Calculated properties

When FeCu$_{2}$AsO$_{6}$ [P1] is calculated with r2SCAN+U, the paramagnetic Curie temperature θ$_{p}$ is -66 K.
When BaRuB$_{2}$O$_{6}$ [R$\bar{3}$c] is calculated with r²SCAN, the first-order pressure coefficient of the electronic gap is -8.0 meV/GPa, the calculated ∂E$_{g}$/∂(ln V) is 0.76 eV, the calculated dE_g^dir/d ln V is 0.04 eV, the volume dependence of the magnetic moment, ∂ln m/∂ln V is 0.05 and the bulk modulus under hydrostatic loading is 95.4 GPa.
When ZnTi$_{5}$ [Cmmm] is calculated with r²SCAN, the density of electronic states at ε$_{F}$ is 0.62 per eV per atom.
When CsTlY2S4 [P-6m2, no. 187] is calculated with r2SCAN+rVV10 shifted to the HSE06 gap, the static refractive index n(0) is 2.36, the high-frequency dielectric constant is 5.58, the RI at 589 nm is 2.49, the zero-frequency electronic birefringence Δn(0) is 0.018, the birefringence value (Δn) at λ = 589 nm is 0.023 and the Abbe number (ν$_{d}$) is 13.